Computed values

At the GFN1-xTB (tight binding) level, ordered Al$_{0.5}$Ga$_{0.5}$As [#6] shows a mean atomic volume of 22.8 Å3/atom.